Computed values

PBE+D3(BJ) run on Al₄InGaSe₆, 2D sheet (remark: doubtful: it includes the strain energy of another functional's geometry) finished: mixing energy relative to isostructural In₅GaSe₆ and Al₅GaSe₆ sheets = -3.801 meV per atom